DFT results

Formula & Symmetry & System & Theory & Result \\
\hline
HfZrSe$_{2}$Te$_{2}$ & P-3m1, trigonal & - & r²SCAN+rVV10 & density of states within about 0.2 eV of the Fermi level 0.203 states/eV per atom \\
AuInTe4 & C2/m & - & DFT-HSE06 & lowest optical phonon at the zone centre (negative if imaginary) 36.98 cm⁻¹ \\
WCuIrRh & F222, orthorhombic & - & MS2 & density of states within about 0.4 eV of the Fermi level 0.457 states/eV per atom \\
Cu$_{2}$TeBr$_{6}$ & R-3, rhombohedral & -2.4% axial strain in the [1-100] direction & HSE06+D3 & computed smallest direct gap 2.564 eV; energy relative to the unstrained cell 1.261 meV/atom \\
InGa$_{3}$P$_{2}$As$_{2}$ & Pm, monoclinic & - & PBEsol+D3(BJ) & computed smallest direct gap 0.331 eV \\
InGa$_{3}$Al$_{2}$As$_{6}$ & Cm, monoclinic & - & DFT-PBEsol & volume 24 Å³/atom \\
InGa$_{5}$As$_{6}$ & P-4m2, tetragonal & - & DFT-PBEsol & volume 24 Å³/atom \\
CsBiF$_{4}$ & P4/mmm, tetragonal & - & DFT-r2SCAN & formation energy -2.7 eV/atom \\